## Ge2CO2 in I-4m2
PBE+D3(BJ) results
cell volume per atom: 12.2 Å³ per atom

## Sc3CoB2C2 in Imm2, +0.5% (010) biaxial strain
GGA-PBEsol results
cell volume per atom: 11.7 Å³ per atom